First-principles data

formula	space group	system	functional	remark	change in the relaxed work of separation per Mn atom (its segregation energy from the crystal to the new surface, negative if it embrittles) [eV]	relative change in the relaxed work of separation (from the pure crystal's) [%]	relaxed work of separation (both faces together) [J/m²]
AlN (aluminum nitride)	P6₃mc, no. 186	brittle cleavage along a (101̄0) sheet of Mn solutes occupying Al lattice sites, wurtzite structure, 1.62 Mn per nm² or 1 per 4 primitive cells of the plane, neutral cell, cut between atomic planes 1.79 Å apart, with Al and N outermost on both sides	PBEsol on rescaled r2SCAN geometries	not checked against measurements; may depend on the slab's thickness	-1.42	-7.8	4.32